Q: What does r²SCAN-L give for calcium nickel indium antimonide (Ca2Ni4InSb3) (C222)?
A: The N(E) within ~0.4 eV of EF is 0.558 states/eV per atom.